Simulation summary

compound; system; functional; remark; result
N_O near the Al2O3/Al0.25Ga0.75N(0001) interface; 2.8 Å into amorphous Al2O3 from interface 1 (Ga face, (0001), of Al0.25Ga0.75N), site bonded to 4 Al; HISS; "one site in one model; a metastable level in HSE06; includes a wider rearrangement of the stack; its depth differs with its charge; the same calculation in HSE06 missed its lab check"; E(+1/0) − EV, with EV of Al0.25Ga0.75N 2.60 eV
Ga_Si defect near the interface of Si3N4 with the polar faces of Al0.25Ga0.75N; Al0.25Ga0.75N(0001) metal face/a-Si3N4 interface 1, 4.0 Å into the Si3N4, at a site bonded to 4 N; HISS; "one site in one model; a metastable level in HSE06; its rebonding leaves an atom further out short of a bond; involves a charge at which the stack's own anions bond to each other; the same calculation in HSE06 missed its lab check"; E(+1/0) − EV, with EV of Al0.25Ga0.75N 1.51 eV
OH-treated Ga dangling bond (N3 back-bonded) near the SiO2/Al0.25Ga0.75N interface on the polar faces; site in Al0.25Ga0.75N, distance to interface 1 = 0.6 Å, Al0.25Ga0.75N(0001) metal face next to SiO2; r2SCAN; "one site in one model; one charge is only metastable; a lower structure may be missing; the passivant also bonds to other atoms; the same calculation in HSE06 missed its lab check"; "E(+2/+1) − EV, with EV of Al0.25Ga0.75N -0.47 eV; E(+2/0) − EV, with EV of Al0.25Ga0.75N -0.54 eV; E(+1/0) − EV, with EV of Al0.25Ga0.75N -0.61 eV"